* NbHfO4 (space group P-4m2), +0.75% axial strain in the [100] direction: GGA-PBEsol theoretical band-gap energy 0.00 eV
* Al4NbMo (space group P2), under 2.5 GPa: GGA-PBE theoretical band-gap energy 0.00 eV